Simulation summary

| formula | symmetry | theory | mixing enthalpy with respect to I-4m2 BeCN2 and I-4m2 MgCN2 [meV atom⁻¹] |
|---|---|---|---|
| Mg3BeC4N8 | I222 | r²SCAN | -2.989 |